r²SCAN run on migration of Cu interstitials along the (11-22) twin boundary in TaN with the WC structure (remark: not checked against measurements; a path might leave an antisite behind) finished: migration barrier in the easiest direction minus the bulk's = -3.81 eV, migration barrier in the easiest direction minus the bulk's, plus the segregation energy = -11.42 eV